Computed values

| Crystal | System | Theory | Remark | Result |
|---|---|---|---|---|
| MeCHO adsorbed on Mo(110), with half a layer of O in threefold hollows (2×1) | non-dissociative adsorption, θ = 0.89 nm⁻² | vdW-DF2 | not checked against measurements | adsorption energy E_ads (negative = exothermic) -0.71 eV |
| SiH2(NHtBu)2 adsorbed on amorphous SiO2 with 4.1 Si-CH3 per nm² | non-dissociative adsorption, θ = 0.69 nm⁻² | HSE06-D3//r2SCAN+rVV10 | not checked against measurements; one small patch, and a learned potential made the glass | adsorption energy E_ads (negative = exothermic) -0.79 eV |
| SiH2(NEt2)2 adsorbed on Si(111), with one CH3 on each top Si atom | coverage 0.65 per nm², intact | HSE06-D3//r2SCAN+rVV10 | not checked against measurements | adsorption energy E_ads (negative = exothermic) -0.56 eV |
| RhCp(CO)2 adsorbed on Rh(211) | - | r2SCAN+rVV10//rev-vdW-DF2 | the same calculation in rev-vdW-DF2 missed its lab check; a bond is so stretched that an adsorbate may be little more than its pieces; the slab's lower magnetic state isn't used | E_ads (negative if bound) -5.38 eV; ΔEf [Rh(s), CH4(g), H2O(g), H2(g) reference] 6.06 eV |